DFT results

crystal, space group, functional, result
cubic CdNa₆Br₂Cl₆, No. 225, r2SCAN+rVV10 shifted to the HSE06 gap, onset of direct absorption at 10 per μm 6.52 eV; direct absorption at 589 nm 0.00 per μm; efficiency of an ideal solar cell 0.5 μm thick by direct absorption 0.0 %
hexagonal GaCo₂Ca, No. 194, DFT (r2SCAN), interband ε2 (0.5 eV) 2.0; interband ε2 (0.75 eV) 6.2; interband ε2 (1 eV) 11; interband ε2 (1.25 eV) 21; interband ε2 (1.5 eV) 22; interband ε2 (2 eV) 11
triclinic C₁₄H₂₁N₃OS, No. 2, r2SCAN+rVV10, energy above hull 132 meV/atom; cohesive energy 4.59 eV/atom; density 1.29 g/cm³
tetragonal Al₃AgPt₄Y₂, No. 115, DFT (r2SCAN), mean Bader charge (Y) 1.84 e; mean Bader charge (Pt) -2.17 e; mean Bader charge (Ag) -0.38 e; mean Bader charge (Al) 1.79 e